Calculated properties

monoclinic Al4NPSb2 (Pm) by DFT-LDA -> theoretical band gap 0.00 eV
monoclinic SnPbSi2CGe3 (Cm) by PET-OMAD-S (machine-learned potential) -> transverse speed of sound in a polycrystal 2.373 km/s, elastic Debye temperature 282.2 K